First-principles data

Within r2SCAN, Ga3N2P (No. 156) is found to have a mean density of states in a window of roughly ±0.2 eV centred on EF of 0.057 states/eV per atom, an orientationally averaged ρλ figure of merit of 86.06 10⁻¹⁶ Ω m² and a product of resistivity and electron mean free path in the ab plane of 68.74 10⁻¹⁶ Ω m².